Zn₂Cd₄S₃Te₃ in P1, neutral Cd vacancy (site 2 of 4), 24-atom host supercell, chemical potentials taken from the elemental phases
functional: HSE06 hybrid DFT
remark: doubtful: it includes the strain energy of another functional's geometry
E_form: 3.17 eV

Cd₄SSe₃ in Amm2, neutral Se-on-S antisite, 32-atom host supercell, chemical potentials taken from the elemental phases
functional: r²SCAN+rVV10+SOC
remark: doubtful: it includes the strain energy of another functional's geometry
E_form: 0.16 eV